| Compound | Symmetry | System | Theory | Remark | Result |
|---|---|---|---|---|---|
| α-Al2O3 | R-3c, No. 167 | substitutional molybdenum on the aluminum site, charge -1, spin 1, about C3 symmetry, nucleus: Al with 6 O at 1.88 to 2.00 Å, 2.53 Å from the atom with the most spin | hybrid DFT (HSE06) | the isotropic part lacks core polarization | principal ²⁷Al hyperfine coupling of smallest magnitude -9.66 MHz; intermediate-magnitude principal value of the ²⁷Al hyperfine tensor -10.8 MHz; largest-magnitude principal component of A(²⁷Al) -10.8 MHz |
| gas-phase dissociative ionization e⁻ + AlCl2(OPh) → AlCl2⁺ + OPh + 2 e⁻ | - | - | CCSD(T)//ωB97X-D3(BJ) | not checked against measurements | reaction threshold energy from thermochemistry at 0 K 12.04 eV |
| cubic In2O3 (Ia-3) doped with 1.9×10²¹ cm⁻³ Pb (6.25% of the In sites) | - | neutral dopants periodically arranged on sites of symmetry 2 with 6-fold oxygen coordination, undoped lattice constants from r2SCAN, SOC omitted | LAK on r²SCAN geometries | not checked against measurements; another form is close in energy, and other methods may prefer it; its carriers are neither clearly free nor bound | magnetic moment per dopant atom 0.70 Bohr magnetons; local magnetic moment of Pb 0.23 Bohr magnetons; local magnetic moment on the neighbors of Pb 0.39 Bohr magnetons |
| single O atom inserted into amorphous W4N | - | over-cell mean, most stable site occupation 0.5 in equilibrium with triplet O2 treated as an ideal gas | DFT (r2SCAN) | not checked against measurements; a site's energy may be too low, if the glass itself settled; a most stable site has a host atom moved to another place, and a lower one may have been missed; the glass itself settled at a site, which makes this unsure; a cell of the glass isn't fully settled; the search's rougher settings may have chosen the wrong site or path; a learned potential made the glass | decadic logarithm of the 25 °C gas pressure in bars -87.6; decadic logarithm of the 100 °C gas pressure in bars -68.0; decadic logarithm of the 400 °C gas pressure in bars -33.4 |
| Si(001)–Al2O3 interface | - | Al atom (bonded to 5 O at 1.77 to 2.04 Å; 2.6 Å from the defect's centre; 2.0 Å into the amorphous Al2O3 from the interface) at an O vacancy with added 2 H (charge 0; 0.2 Å into the Si from the interface) in a stack | HSE06 ΔSCF | atoms' shifts narrowly missed their lab check; one small model of the interface; includes a wider rearrangement of the stack; the frozen core made Al's shifts 12% off in test molecules | defect-induced shift in the Al 2p binding energy of the same atom 0.08 eV |
| isolated slab with 6 metal-atom layers built from bulk ferroelectric Pca21 Hf0.5Zr0.5O2 in the (010) orientation | - | polar axis c, Hf and Zr in alternate planes, 2×1 cell, bare, doped with 2 N for O and 1 O vacancy per 53 Å² cell, dopants in the second cation layer | one-shot HSE06 on r²SCAN+rVV10 orbitals and geometries | the same calculation in r2SCAN+rVV10 missed its lab check; the doped film is only metastable with the dopants in the middle; includes a rearrangement of a face with the dopants in the middle | E_seg relative to the film center (negative favors segregation) -0.087 eV per N |
| transition state of the gas-phase ligand exchange SiH3N(CH3)2 + Ga(CH3)3 → SiH2(CH3)(N(CH3)2) + GaH(CH3)2 | - | on the singlet surface | ωB97X-D3(BJ) | - | absolute frequency of the imaginary mode 195 cm⁻¹; bond length d_Si–Ga of the additional bond between the two reacting species 2.61 Å; Mayer bond order of the additional Si–Ga bond between the two reactants 0.27; overall charge on the first reactant's atoms by Hirshfeld (stockholder) partitioning -0.02 e |
| SiO2(101) (α-cristobalite, 4.9 single silanols/nm²) | - | reaction Si-O-H* + LaCp3 → Si-O-La(C5H5)2* + CpH (next cycle's ligand exchange; following O-H* + SiCl4 → O-SiCl3* + HCl and then O-SiCl3* + H2O → O-SiCl2(OH)* + HCl and then O-SiCl2(OH)* + H2O → O-SiCl(OH)2* + HCl and then O-SiCl(OH)2* + H2O → O-Si(OH)3* + HCl; the grafted Si is bonded to one O of the surface), computational cell spanning 1.63 nm^2 | RPBE//r²SCAN+rVV10 | r2SCAN+rVV10 missed its lab check on barriers | reaction barrier with respect to the adsorbed initial state 0.53 eV; transition-state energy relative to the separated reactants 0.69 eV; reverse barrier from the adsorbed products 0.56 eV |
| 4H-SiC | P6_3mc, No. 186 | substitutional magnesium on the silicon site complexed with substitutional titanium on the silicon site, first defect on the hexagonal (h) and second on the cubic (k) Si site, net magnetic moment 3 μB when the charge is +1 and 2 μB when it is 0 | HISS + one-dimensional multiphonon theory with HSE06 coupling | the spin is unsure; the pair isn't bound at some charges; such values missed their lab check badly, and real capture can be far faster | σp (direct multiphonon, 300 K, q = 0) 3.6e-16 cm² |
| monoclinic (P21/c) Hf0.5Zr0.5O2 with Al on 6.25% and Ti on 3.12% of cation sites and compensating vacancies on 1.56% of O sites | - | relaxed lattice parameters and positions (zero stress), one Zr15Hf14Al2TiO63 SQS, no configurational averaging | r²SCAN+rVV10 | - | theoretical density 7.516 g/cm3; effective polar phonon wavenumber 341 cm⁻¹ |
| tetragonal (P4mm) PbTiO3(001) sandwiched between short-circuited Rh(001) electrodes | - | 16 cation planes thick, ending in TiO2 below and PbO above, fcc Rh strained to fit the film, abrupt single-domain model, polarized toward the top interface | TASK on r²SCAN+rVV10 geometries | the same calculation in HSE06 missed its lab check | electron Schottky barrier height with polarization pointing away from the interface 1.11 eV; EC − EF at the interface that the polarisation points towards 1.03 eV; hole Schottky barrier height with polarization pointing away from the interface 1.44 eV; p-type Schottky barrier with polarisation pointing towards the interface 1.52 eV |
| SiFI3* → SiI3* + F* on the Si-terminated (10-11) surface of hexagonal MoSi2 | - | - | RPBE//rev-vdW-DF2 | not checked against measurements; the surface itself rearranges; an adsorbate has partly split | reaction energy with each species adsorbed separately -0.35 eV |
| reaction in water of the H2PO4⁻ anion with the silicon nitride model compound Si(NH2)(OH)2-N(SiH3)2 to break the Si–N bond | - | 3 additional explicit water molecules, 1 M etchant, associative mechanism | ωB97M-V/SMD//B3LYP-D4 | this method missed its lab check | Gibbs energy change ΔG for forming the prereaction complex from the separated reactants at 25 °C 11.0 kJ mol⁻¹; ΔG‡(TS1) vs. separated reactants (Si–O formation, 25 °C) 26.8 kJ mol⁻¹; free energy of intermediate 1 (adduct) at 25 °C with respect to the separated reactants -16.0 kJ mol⁻¹; Gibbs free energy change from the isolated reactants to the second transition state (hydrogen transfer) at 25 °C 19.9 kJ mol⁻¹; ΔG(separated reactants → adduct Int2) at 25 °C 18.4 kJ mol⁻¹; free energy of the third transition state (Si-N bond breaking) with respect to the isolated reactants at 25 °C 23.7 kJ mol⁻¹ |
| zircon-type HfSiO4 | - | substitutional lanthanum on the hafnium site complexed with an oxygen vacancy defect, charge 0, spin 1/2, about Cs symmetry, nucleus: Hf with 8 O at 2.09 to 2.27 Å, 3.62 Å from the atom with the most spin | PBEsol on HSE06 geometries | this charge is never the stable one; the isotropic part lacks core polarization | isotropic component of the ¹⁷⁷Hf hyperfine tensor 27.4 MHz; dipolar ¹⁷⁷Hf hyperfine coupling constant T (A∥ = a_iso + 2T) 2.33 MHz |
| heavily doped ZnSe (F-43m) with 3.12% substitution of Zn by Li ([Li] = 6.9×10²⁰ cm⁻³) | - | neutral dopants arranged periodically, fixed undoped r2SCAN cell, without spin-orbit interaction | HSE06 on r²SCAN geometries | not checked against measurements | hole–dopant coupling strength (RMS matrix element × cell volume, Δk = 0.55 Å⁻¹, 0.19 eV from the VBM) 5 eV Å³ |
| bare Ge(100), with buckled dimers (p(2×2)) | - | C atom (bonded to H, C and N; C-C 1.36 Å, C-N 1.38 Å) of intact adsorbed pyrrole, coverage 0.78 per nm² | r²SCAN+rVV10 | - | C-H bond distance 1.08 Å; z − z(top heavy atom of the adsorbate-free surface) 2.2 Å |
| Co | Fm-3m | Ti-O pair (Ti on Co's site and interstitial O), 108-site supercell, 3.08 Å apart, sharing 3 host neighbours, O beside 6 Co, antiparallel moments | DFT (r2SCAN) | not checked against measurements; r2SCAN overstates cobalt's moment | binding energy Eb (positive values indicate an attractive interaction) -0.018 eV |
| monoclinic ZrO2 | P2_1/c, No. 14 | substitutional zinc on the zirconium site, total spin moment of 1 μB in the -1 charge state and 0 μB in the -2 charge state | DD-r²SCAN | one charge is never the lowest (negative U); the host also self-traps holes; such values missed their lab check | vertical luminescence energy for valence-band hole capture, initial defect charge -2 0.33 eV; Franck-Condon photoionization energy for hole release from charge -1 2.96 eV |
| Al2O3 film on the GaN(0001) substrate | - | N atom (bonded to 4 Ga at 1.94 to 2.06 Å; 2.3 Å from the defect's centre; 1.4 Å into the GaN from the interface at the Ga face (0001) of GaN) at interstitial H (charge -1; 2.7 Å into the GaN from the interface at the Ga face (0001) of GaN) in a stack | r²SCAN ΔSCF on HSE06 geometries | atoms' shifts narrowly missed their lab check; one small model of the interface; the glass has partly ordered | defect-induced shift in the N 1s binding energy of the same atom -0.67 eV |
| solid Ru(C17H29)(CO)2H (C17H29 has SMILES CC(C)c1c[c-](C(C)C)c(C(C)C)c1C(C)C) | - | molecular crystal, space group C2/c, 4 formula units per primitive cell, an ordered model of a disordered crystal | rev-vdW-DF2 | this method missed its lab check on differences between like compounds; melting and decomposition are ignored; this method overstates metal-organics' vapor pressures, on average over tenfold; this functional's sublimation energies depend on the pseudopotentials | log10(p_vap/Pa) at 25 °C -2.8; log10(p_vap/Pa) at 75 °C 0.1; log10(p_vap/Pa) at 125 °C 2.3; log10(p_vap/Pa) at 175 °C 3.9; subl. temp. (VP = 1 mmHg) 394 K |
| amorphous InGaZnO4 of low density (5.53 g/cm³) | - | O atom (neighbours Zn at 1.90 Å (which has 4 O), Ga at 1.96 Å (6 O), In at 2.09 Å (6 O)), defect-free, quenched sample 7, 1 eV broadening, energy scale calibrated to ZnO's measured peak | LAK with a full core hole on r²SCAN geometries | not checked against measurements; a learned potential made the glass | peak absorption cross section at the oxygen K edge (1st peak out of 5) 1.02 Mb; oxygen K-edge photoabsorption cross section at peak 2 of 5 0.59 Mb; O K-edge absorption cross section at the 3rd of 5 peaks 0.62 Mb; peak absorption cross section σ_peak at the oxygen K edge (4th peak out of 5) 0.67 Mb; peak absorption cross section σ_peak at the oxygen K edge (5th peak out of 5) 0.41 Mb |
| initially clean Mo(100) with 1.3 F atoms added per nm² | - | recoil ejection of MoF from the surface, kick along the outward normal to the group MoF as a whole with ligands that it shared with its neighbours, which has 9 Mo-Mo and 1 F-Mo bonds to the surface and whose Mo lies 1.69 Å below the highest atom, 0.79 nm² cell at 0 K | RPBE on r²SCAN geometries | the same calculation in r2SCAN missed its lab check on differences between elements' cohesive energies | rigid separation energy of neutral MoF from the surface (no atoms relaxed) 6.90 eV |
| aqueous cleavage of the Si-Si bond of Si(OSiH3)2(SiH3)-SiH3 (a cluster model of silicon under its native oxide) by F⁻ | - | 3 added explicit waters, c(etchant) = 1 mol/L, associative path instead of the lowest path located | PBE0-D3(BJ)/SMD//B3LYP-D4 | this method missed its lab check; rough, as a constrained structure stands in for a saddle | Gibbs free energy barrier at 25 °C (largest rise from the reactants or any preceding minimum) 66.2 kJ mol⁻¹ |
| bare NiO(100) | - | etch step CF3I(g) → CF3 (near the surface, with no covalent bond to it) + I (on 2 Ni) (CF3I breaking its C-I bond), 1.38 nm² cell | transition-state theory on HSE06-D3(BJ)//r²SCAN+rVV10 | not checked against measurements; a structure isn't fully relaxed; no Hubbard U | log10 of the pseudo-first-order rate constant in s⁻¹ per free site, from the gas at 1 Torr and 25 °C -19.0; log10 of the pseudo-first-order rate constant in s⁻¹ per free site, from the gas at 1 Torr and 250 °C -9.9; log10 of the pseudo-first-order rate constant in s⁻¹ per free site, from the gas at 1 Torr and 600 °C -4.9; common logarithm of the elementary-step rate constant in s⁻¹ at 25 °C, referenced to the adsorbed state -16.7; common logarithm of the elementary-step rate constant in s⁻¹ at 250 °C, referenced to the adsorbed state -3.8; common logarithm of the elementary-step rate constant in s⁻¹ at 600 °C, referenced to the adsorbed state 3.1 |